Simulation summary

crystal, space group, system, theory, remark, result
Ti2OSSe, "P-6m2, #187", "neutral S vacancy (V_S) (6-fold site), 30-atom simulation cell, with respect to the elemental phases", LDA, doubtful: it includes the strain energy of another functional's geometry, formation enthalpy 4.77 eV
alpha-quartz germanium dioxide, "P3221, #154", "(0001) face, 9.5 Å thick layer", PET-OMAD-S+D3(BJ) (machine-learned potential), -, specific surface energy 1.03 J m⁻²
orthorhombic germanium monosulfide, "Pnma, #62", "nanosheet, 1-layer", LDA, doubtful, energy of cleavage 0.58 J m⁻²
ordered In0.5Ga0.5S, "R3m, #160", -, PBE+D3(BJ), -, cell volume per atom 23.7 Å³ per atom